DFT results

Crystal, Symmetry, Theory, Remark, ΔH_mix relative to ZnO (P63mc) and ZnSe (P63mc) [meV per atom]
Zn6SeO5, "P31m, no. 157", hybrid DFT (HSE06), doubtful: it includes the strain energy of another functional's geometry, 69.44